Simulation summary

Q: What does DD-RSH-CAM give for Cs2Na4CuAgO4 [Cmmm, orthorhombic]?
A: The median ħω of optical transitions is 9.073 eV.

Task: estimate the PBEsol result for Cs2Rb4Au6SbAs3 [Pm, monoclinic].
Answer: median ħω of optical transitions 3.020 eV and mixing energy relative to CsRb2Au3Sb2 and CsRb2Au3As2 in the R-3m structure 2.468 meV per atom

Task: estimate the r2SCAN result for SrSeV2O8 [C2/m, monoclinic].
Answer: median ħω of optical transitions 5.814 eV

Task: estimate the HSE06 result for LiGaSeS [I212121].
Answer: median ħω of optical transitions 7.297 eV and mixing energy relative to LiGaS2 and LiGaSe2 in the I-42d structure 5.493 meV per atom

Q: What does TASK give for HfTiZr2S8 [C2]?
A: The median ħω of optical transitions is 4.736 eV.

Q: What does r2SCAN give for Pb2SeTe [I41/amd]?
A: The median ħω of optical transitions is 2.492 eV.

Task: estimate the HSE06 result for Mg4ZnSTe4 [P1, triclinic].
Answer: median ħω of optical transitions 6.057 eV

Task: estimate the r2SCAN result for Na2LaReN4 [C2, monoclinic].
Answer: median ħω of optical transitions 5.325 eV

Task: estimate the HSE06+D3(BJ) result for SnSi3S4Te4 [P1, triclinic].
Answer: median ħω of optical transitions 5.874 eV

Q: What does r2SCAN give for Mg2Cd3SSe4 [Cm]?
A: The median ħω of optical transitions is 5.982 eV.

Q: What does PBEsol give for Au2SiO3 [Cc, monoclinic]?
A: The median ħω of optical transitions is 5.503 eV.

Q: What does HSE06 give for Cd5BeS3Te3 [Cm, monoclinic]?
A: The median ħω of optical transitions is 5.680 eV.

Task: estimate the B1WC result for ordered ZnAs1.25P0.75 [P1, triclinic].
Answer: median ħω of optical transitions 4.979 eV

Task: estimate the r2SCAN result for SnGe2C4Si [I-4, tetragonal].
Answer: median ħω of optical transitions 6.648 eV and mixing energy relative to SnGe6Si and SnC6Si in the I-4 structure -218.0 meV per atom

Task: estimate the HSE06 result for Cd2ZnS3 [Cm, monoclinic].
Answer: median ħω of optical transitions 6.848 eV

Task: estimate the mBEEF result for Heusler TiFe2Sn [Fm-3m, cubic].
Answer: median ħω of optical transitions 2.690 eV

Task: estimate the PBEsol result for La6AgAuO12 [C2/m, monoclinic].
Answer: median ħω of optical transitions 6.708 eV and mixing energy relative to La3AgO6 and La3AuO6 in the P2/m structure -0.088 meV per atom

Q: What does GW (G0W0@r2SCAN) give for Be4Si4SbNAs6 [P1]?
A: The median ħω of optical transitions is 5.121 eV.

Q: What does HSE06 give for LiTiRhPb [F-43m, cubic]?
A: The median ħω of optical transitions is 3.401 eV.

Task: estimate the r2SCAN result for Sb4SiSe8 [F-43m, cubic].
Answer: median ħω of optical transitions 3.328 eV

Q: What does r2SCAN give for Ag2Zn2TeO6 [C2/m, monoclinic]?
A: The median ħω of optical transitions is 7.775 eV.

Q: What does r2SCAN give for CsSr2BiO5 [Immm]?
A: The median ħω of optical transitions is 8.056 eV.

Q: What does r2SCAN give for CsRbLiSb [P2_1/m, monoclinic]?
A: The median ħω of optical transitions is 3.214 eV and the mixing energy relative to Cs2LiSb and Rb2LiSb in the Cmcm structure is -1.789 meV per atom.

Task: estimate the HSE06 result for BaSrAgSb [F-43m, cubic].
Answer: median ħω of optical transitions 1.064 eV

Task: estimate the mBJ result for RhBiS [P213].
Answer: median ħω of optical transitions 2.282 eV

Task: estimate the r2SCAN result for CsKAs2F8 [C2].
Answer: median ħω of optical transitions 12.02 eV and mixing energy relative to CsAsF4 and KAsF4 in the C2 structure 0.869 meV per atom

Task: estimate the B1WC result for CdAl4Sb4Se [Cm, monoclinic].
Answer: median ħω of optical transitions 4.423 eV

Q: What does r2SCAN50 give for Cd2Hg2Mg3Zn3Se10 [Pm, monoclinic]?
A: The median ħω of optical transitions is 8.611 eV.

Task: estimate the mBJ result for Sn2PbGe2STe4 [P1].
Answer: median ħω of optical transitions 2.201 eV

Task: estimate the PBEsol result for cadmium pyrotantalate [C2/m, monoclinic].
Answer: median ħω of optical transitions 7.801 eV

Q: What does TASK give for Ba3SiS3O2 [Cmm2, orthorhombic]?
A: The median ħω of optical transitions is 8.787 eV.

Q: What does LAK give for Y3ScO6 [R-3, rhombohedral]?
A: The median ħω of optical transitions is 9.190 eV.